DFT results

Formula, Space group, System, Theory, Remark, Log10 of the solubility in Cl atoms per host atom (100 °C), Log10 of the solubility in Cl atoms per host atom (400 °C), Log10 of the solubility in Cl atoms per host atom (800 °C)
ZrSi2, Cmcm, "interstitial Cl, Cl takes a site of Si and pushes that atom out, under 1 bar of Cl2, if no compound forms", r2SCAN meta-GGA, not checked against measurements, -56.3, -33.1, -22.2